Simulation summary

formula	case	method	remark	result
SiOCN (amorphous, 11 at% H, model formula Si40O40N18C10H14)	reaction Si-O + H2O → Si-OH + H-O of one molecule with one Si-O bond, one bond chosen for a low TS, 1.68 Å long, coordination 2 O + 2 C at the attacked Si and 2 Si at the leaving O, angle at that O 133°	PBE0-D3(BJ) on r2SCAN+rVV10 geometries	the same calculation in r2SCAN+rVV10 missed its lab check on reaction energies; the glass is a bond-switching model; the attacked bond doesn't fully break	reaction energy (from the free gas and the empty glass, negative if favourable) 0.28 eV
SiF2CH3* → CH3* + SiF2* on Si-terminated CoSi2(111)	-	rev-vdW-DF2	not checked against measurements	reaction energy (each species adsorbed separately) 0.21 eV
CH3C(CH2)OH(ads) → CH3C(CH)OH(ads) + H(ads) on the Cu(111) surface	-	optB88-vdW//rev-vdW-DF2	not checked against measurements	reaction energy (each species adsorbed separately) 0.59 eV
formation of cyclo[CH2CH2CH2CHCH]* and H* from cyclo[CH2CH2CH2CH2CH]* on the NiSi(111) facet with Ni/Si termination	-	rev-vdW-DF2	not checked against measurements	reaction energy (each species adsorbed separately) -0.24 eV
bare TiN(100) slab	reaction RuCp2 → C10H9Ru* + H* (by C-H scission, on the surface's metal atoms; RuCp2 = bis(cyclopentadienyl)ruthenium) at a full inhibitor layer of trimethoxy(propyl)silane (bound by Si(nPr)(OMe)3 → SiC5H13O2* + CH3O*; 1.7 per nm²), less one molecule per cell,, lateral cell area: 1.78 nm²	optB88-vdW//r2SCAN+rVV10	not checked against measurements; other bonds change too	reaction energy (from the separated reactants to the adsorbed products) -0.16 eV
amorphous SiO2 with 4.1×10¹⁴ OH/cm²	reaction [C2H2N3]* + HfCp(NMe2)3 → NMe2* + [C2H2N3]Hf(C5H5)(NMe2)2 (HfCp(NMe2)3 = (cyclopentadienyl)tris(dimethylamido)hafnium) at a full inhibitor layer of 1,2,4-triazole (bound by triazole + OH* → C2H2N3* + H2O; 3.4 per nm²), less one molecule per cell,, lateral cell area: 1.45 nm²	HSE06-D3(BJ)//r2SCAN+rVV10	not checked against measurements; one patch of a glass that a learned potential made; the slab has a lower form	reaction energy (from the separated reactants to the separated products) -0.71 eV
porous organosilicate glass (SiCOH) with two methyl groups to three Si (modelled as Si27C18O45H54)	reaction Si-O + H2 → Si-H + H-O of one molecule with one Si-O bond, at one 1.63 Å bond picked as typical, with the attacked Si bonded to 3 O and 1 C, and the leaving O to 2 Si at an angle of 133° to the bond	PBE0-D3(BJ) on r2SCAN+rVV10 geometries	the same calculation in r2SCAN+rVV10 missed its lab check on reaction energies; the glass is a bond-switching model	reaction energy (from the free gas and the empty glass, negative if favourable) 1.21 eV
amorphous HfO2 with no terminating surface groups	reaction MoOCl4 → MoOCl3* + Cl*, lateral cell area: 1.19 nm²	HSE06-D3(BJ)//r2SCAN+rVV10	not checked against measurements; one patch of a glass that a learned potential made; other bonds change too	reaction energy (from the separated reactants to the adsorbed products) -3.69 eV
CH3C(CH2)N* + O* → CH3C(CH)N* + OH* step on the (111) surface of Ni	-	rev-vdW-DF2	not checked against measurements	reaction energy (each species adsorbed separately) 0.19 eV
H loss from cyclo[C(CF3)CHC(CF3)OSiHO]* to the surface, giving cyclo[C(CF3)CHC(CF3)OSiO]* + H*, on Ir(211)	-	optB88-vdW//rev-vdW-DF2	not checked against measurements	reaction energy (each species adsorbed separately) -0.55 eV
bond-breaking step HCN* → CH* + N* on fluorine-precovered ruthenium (0001), 7.9 F nm⁻²	simulation cell of 1.02 nm² in the surface plane	r2SCAN+rVV10//rev-vdW-DF2	not checked against measurements	reaction energy (each species adsorbed separately) -1.40 eV
loss of the last ligand from Al(N(CH3)2)* to form Al* and N(CH3)2* on Mo(110)	-	r2SCAN+rVV10//rev-vdW-DF2	this method puts whole depositions too far uphill	reaction energy (each species adsorbed separately) -0.15 eV
migration of one CH3CH(CH2)CH3 group from surface-bound Al(CH3CH(CH2)CH3)3Cl to surface-bound RuCl(CO)3 to produce Al(CH3CH(CH2)CH3)2Cl* and Ru(CH3CH(CH2)CH3)Cl(CO)3* on the Al-terminated RuAl(100) slab	-	rev-vdW-DF2	this method puts whole depositions too far uphill	reaction energy (each species adsorbed separately) 0.35 eV
the reaction Al(N(CH3)2)2I* → Al(N(CH3)2)I* + N(CH3)2* on Al-terminated Al3Ta(110)	-	RPBE//rev-vdW-DF2	this method puts whole depositions too far uphill	reaction energy (each species adsorbed separately) 0.09 eV
the reaction CH2CHC* → CHCHC* + H* on Ni-terminated δ-Ni2Si(100) (axes b < a < c)	-	RPBE//rev-vdW-DF2	not checked against measurements	reaction energy (each species adsorbed separately) 0.16 eV
the reaction Mo(NH3)F4* → Mo(NH3)F3* + F* on Mo/N-terminated β-Mo2N(001)	-	optB88-vdW//rev-vdW-DF2	this method puts whole depositions too far uphill	reaction energy (each species adsorbed separately) 0.29 eV
Si0.5Ge0.5(100)-(2×1) with the dangling bond of each dimer atom saturated by one H	reaction Ge-H* + GeH4 → Ge-GeH3* + H2, lateral cell area: 1.22 nm²	HSE06-D3(BJ)//r2SCAN+rVV10	not checked against measurements; one random arrangement of the alloy	reaction energy (from the separated reactants to the adsorbed products) -0.53 eV; reaction energy (from the separated reactants to the separated products) -0.50 eV; desorption energy of the gaseous product 0.03 eV
cleavage of adsorbed Ti(CH3) into adsorbed Ti(CH2) and one H adatom on the Si-terminated (021) face of TiSi2 in the C49 structure (lattice constants ordered a < c < b)	-	RPBE//rev-vdW-DF2	this method puts whole depositions too far uphill	reaction energy (each species adsorbed separately) 0.41 eV
Al–amidinate bond cleavage in Al(CH3CH(CH2)CH3)(Me-amd)* yielding Al(CH3CH(CH2)CH3)* + Me-amd* on IrAl(110) with Al/Ir termination	Me-amd: N,N'-dimethylacetamidinate	rev-vdW-DF2	this method puts whole depositions too far uphill	reaction energy (each species adsorbed separately) 0.10 eV
the reaction CH3CH2CH2CH2* → CH3CH2CH2CH* + H* on Al-terminated Al3Ti(110)	-	RPBE//rev-vdW-DF2	not checked against measurements	reaction energy (each species adsorbed separately) 0.55 eV
amorphous WO3 surface bearing 4.1 OH groups per square nanometer, a model of the native oxide on W metal	reaction Mo(CO)6 → Mo(CO)5* + CO, lateral cell area: 1.46 nm²	HSE06-D3(BJ)//r2SCAN+rVV10	not checked against measurements; one patch of a glass that a learned potential made	reaction energy (from the separated reactants to the adsorbed products) 0.26 eV; reaction energy (from the separated reactants to the separated products) 0.40 eV; desorption energy of the gaseous product 0.14 eV
amorphous Si3N4 with 4.3 NH2 and 4.3 NH per nm²	reaction Mo(cht)(CO)3 → Mo(cht)(CO)2* + CO (Mo(cht)(CO)3 = tricarbonyl(cycloheptatriene)molybdenum) at a full inhibitor layer of butanal (bound by butanal → C4H8O*; 0.9 per nm²), 1.16 nm² cell	ωB97M-V//r2SCAN+rVV10	not checked against measurements; its edge-sharing tetrahedra may be unusually reactive; one patch of a glass that a learned potential made; the slab has a lower form	reaction energy (from the separated reactants to the adsorbed products) -0.43 eV; reaction energy (from the separated reactants to the separated products) -0.18 eV
phosphosilicate glass with one P to eight Si (modelled as Si32P4O74)	reaction Si-O + HBr → Si-Br + H-O of one molecule with one Si-O bond, at one 1.61 Å bond picked as typical, with the attacked Si bonded to 4 O, and the leaving O to 2 Si at an angle of 158° to the bond	rev-vdW-DF2 on r2SCAN+rVV10 geometries	the same calculation in r2SCAN+rVV10 missed its lab check on reaction energies; the glass is a bond-switching model	reaction energy (from the free gas and the empty glass, negative if favourable) 0.74 eV
bare W(110)	reaction MoCl5 → MoCl5* (between the inhibitors) at a full inhibitor layer of ethanol (bound by EtOH → C2H5O* + ½ H2; 6.7 per nm²), less one molecule per cell,, 1.48 nm² cell	optB88-vdW//r2SCAN+rVV10	not checked against measurements; the inhibitors move aside, over an unknown barrier; the reference layer relaxed to a lower form	reaction energy (from the separated reactants to the adsorbed products) -3.41 eV
SiI* dissociation to I* + Si* over Si-terminated Mo3Si(110)	-	RPBE//rev-vdW-DF2	not checked against measurements	reaction energy (each species adsorbed separately) -0.11 eV
the reaction Al(CH3CH(CH2)CH3)3Cl* → Al(CH3CH(CH2)CH3)2Cl* + CH3CH(CH2)CH3* on Al/Sc-terminated Al3Sc(111)	-	RPBE//rev-vdW-DF2	this method puts whole depositions too far uphill	reaction energy (each species adsorbed separately) -0.52 eV
Langmuir–Hinshelwood step TiHBr3* + H* → TiBr3* + H2* on the Al-terminated (110) face of γ-TiAl	-	optB88-vdW//rev-vdW-DF2	this method puts whole depositions too far uphill	reaction energy (each species adsorbed separately) 1.03 eV
the reaction Ni(EtCp)* → Ni* + (EtCp)* on Al/Ni-terminated NiAl(110)	-	RPBE//rev-vdW-DF2	this method puts whole depositions too far uphill	reaction energy (each species adsorbed separately) 1.81 eV
elementary step SiCl* + H* → HCl* + Si* on TaSi2(10-12) with Si termination	-	rev-vdW-DF2	not checked against measurements	reaction energy (each species adsorbed separately) 1.36 eV
the reaction Al(Me-amd)Cl* → AlCl* + Me-amd* on Al-terminated θ-CuAl2(001)	Me-amd: N,N'-dimethylacetamidinate	r2SCAN+rVV10//rev-vdW-DF2	this method puts whole depositions too far uphill	reaction energy (each species adsorbed separately) 0.51 eV
amorphous Al2O3 with 7.2×10¹⁴ OH/cm²	reaction Mo(MeCp)(CO)2(NO) → Mo(MeCp)(CO)(NO)* + CO (Mo(MeCp)(CO)2(NO) = dicarbonyl(methylcyclopentadienyl)(nitrosyl)molybdenum) at a full inhibitor layer of bis(dimethylamino)dimethylsilane (bound by SiMe2(NMe2)2 + H* → SiC4H12N* + C2H7N; 1.8 per nm²), lateral cell area: 1.11 nm²	r2SCAN+rVV10	not checked against measurements; one patch of a glass that a learned potential made; the slab has a lower form	reaction energy (from the separated reactants to the adsorbed products) 0.74 eV; reaction energy (from the separated reactants to the separated products) 0.90 eV
reaction Ru(chd)(CO)2* → Ru(CO)2* + chd* on Ru/Si-terminated CsCl-type RuSi(110)	chd: 1,3-cyclohexadiene	rev-vdW-DF2	this method puts whole depositions too far uphill	reaction energy (each species adsorbed separately) 0.15 eV